DFT results

According to r²SCAN, Zr replacing Ta (site 2 of 2) in SrTa2V2O11 [#8] (1 in 4) has a lattice parameter a of 9.605 Å, a unit-cell edge length b of 5.567 Å, a cell length c of 9.621 Å, an average distance from the impurity site to the 6 nearest atoms of 2.077 Å and an atomic volume change ΔΩ/Ω_0 of 2.118 %.

According to GGA-PBEsol, Cd substituting for Pd in PdAuAgIn [I-4m2] (12.5% Cd) has a lattice parameter a of 4.184 Å, a cell length c of 7.834 Å, an average distance from the impurity site to the 12 nearest atoms of 2.931 Å and an atomic volume change ΔΩ/Ω_0 of 1.293 %.

At the r2SCAN+D3(BJ) level, Hf2ZrTiAsS7 [P1] (close pair) shows a lattice parameter a of 7.242 Å, a unit-cell edge length b of 7.270 Å, a cell length c of 11.73 Å and a shortest As–As distance of 2.418 Å.

At the r²SCAN level, YScInAl [F-43m] shows a lattice parameter a of 7.156 Å, a density of 4.997 g/cc, a mean nearest-neighbour distance of 3.099 Å and a shortest interatomic distance of 3.099 Å.

At the GGA-PBEsol level, Y2Pt4ZnGa3 [#21] shows a lattice parameter a of 5.701 Å, a unit-cell edge length b of 5.702 Å and a cell length c of 11.05 Å.

At the r²SCAN level, MgSc3N [#221] shows a lattice parameter a of 4.512 Å.

According to r2SCAN+D3(BJ), Ge replacing P (next to 4 Se) in AlPS2Se2 [#16] (1 in 4) has a lattice parameter a of 5.633 Å, a unit-cell edge length b of 6.007 Å, a cell length c of 9.646 Å, an average distance from the impurity site to the 4 nearest atoms of 2.357 Å and an atomic volume change ΔΩ/Ω_0 of 0.424 %.

According to r²SCAN, Pb4SSe2Te [C2/m] has a lattice parameter a of 14.60 Å, a unit-cell edge length b of 4.395 Å, a cell length c of 7.595 Å, a density of 7.931 g/cc, a mean nearest-neighbour distance of 3.072 Å and an angle between the a and c axes of the conventional cell of 99.85 deg.

At the HSE level, K2Li2HfSe4 [#12] shows a lattice parameter a of 14.98 Å, a unit-cell edge length b of 4.033 Å, a cell length c of 7.737 Å, a density of 4.442 g/cc, a mean nearest-neighbour distance of 2.689 Å and an angle between the a and c axes of the conventional cell of 110.3 deg.

According to r²SCAN, Cd replacing Ca in CaHf3N4 [#194] (1 in 6) has a lattice parameter a of 3.228 Å, a cell length c of 21.70 Å, an average distance from the impurity site to the 6 nearest atoms of 2.490 Å and an atomic volume change ΔΩ/Ω_0 of -0.029 %.

At the r²SCAN level, In replacing Mg in MgRh2Si [#123] (1 in 8) shows a lattice parameter a of 2.907 Å, a cell length c of 6.556 Å, an average distance from the impurity site to the 14 nearest atoms of 2.924 Å and an atomic volume change ΔΩ/Ω_0 of 1.576 %.

At the r²SCAN level, F replacing O (site 1 of 2) in BaO2 (barium dioxide) [#64] (1 in 16) shows a lattice parameter a of 13.60 Å, a unit-cell edge length b of 8.174 Å, a cell length c of 7.951 Å, a mean separation between the doped site and its nearest neighbour (NN) of 2.542 Å and an atomic volume change ΔΩ/Ω_0 of 4.104 %.